Calculated properties

| Compound | Symmetry | Case | Theory | Remark | Heat of formation [eV/atom] |
|---|---|---|---|---|---|
| Sn2Si3C4Ge | P1 | - | DFT (r2SCAN) | doubtful: it includes the strain energy of another functional's geometry | 0.31 |
| FeCo7 intermetallic | #187 | - | DFT-PBE | doubtful: it includes the strain energy of another functional's geometry | 0.03 |
| GeSb2Se4 | #160 | free-standing 2D crystal, 1-layer slab | r2SCAN+rVV10 | doubtful: it includes the strain energy of another functional's geometry | -0.19 |
| molybdenum tungsten telluride (MoWTe4) | #12 | free-standing 2D crystal, 1-layer slab | rev-vdW-DF2 | - | -0.07 |
| TiNi2AuZn2 intermetallic | #99 | - | optB88-vdW | doubtful: it includes the strain energy of another functional's geometry | -0.30 |
| In6Al intermetallic | #12 | - | DFT-PBE | - | 0.06 |
| Sc3In2GaN6 | R3 | - | DFT-PBE | - | -0.84 |
| cobalt nickel tin sulfide (Co3Ni3Sn4S4) | #8 | - | SevenNet-l3i5 (machine-learned potential) | - | -0.39 |
| D019 Mg3Sn | - | - | DFT-PBE | doubtful: it includes the strain energy of another functional's geometry | -0.11 |
| Zr4Co2FeNiIn2 | #38 | - | DFT (LDA) | doubtful: it includes the strain energy of another functional's geometry | -0.42 |
| scandium zinc aluminum oxide (ScZnAlO4) | #160 | - | DFT-PBE | doubtful: it includes the strain energy of another functional's geometry | -2.70 |
| barium zirconium ruthenium oxide (Ba2ZrRuO6) | #225 | - | MACE-MPA-0 (machine-learned potential) | - | -2.66 |
| CoNiGeSi | #26 | - | DFT (LDA) | doubtful: it includes the strain energy of another functional's geometry | -0.50 |
| RbO3 | I4/mcm | - | SevenNet-l3i5 (machine-learned potential) | - | -0.64 |
| Zr3NbMoWN6 | #8 | - | DFT-PBEsol | - | -1.16 |
| TaW2 intermetallic | #69 | - | DFT-PBEsol | doubtful: it includes the strain energy of another functional's geometry | -0.05 |